| formula | system | method | remark | sum of the two in-plane components of the infrared intensity per cell [km/mol] |
|---|---|---|---|---|
| Si(100)-(2×1):H,NH2 (one of each per dimer, NH2 at the same end of every dimer in a row) | band of the Si-H stretch of SiH bonded to three Si (2 modes per cell) at the reacting site after the step N-H* + MoO2Cl2 → N-MoO2Cl* + HCl, 1.2 nm² surface cell | PBEsol | not checked against measurements; the product may have lower forms; rough, from few k-points | 36 |
| α-cristobalite SiO2(101) at a coverage of 4.9 OCH3 nm⁻² | band of the symmetric C-H stretch of CH3 bonded to O (8 modes per cell), 1.6 nm² surface cell | PBEsol | not checked against measurements; rough, from few k-points | 210 |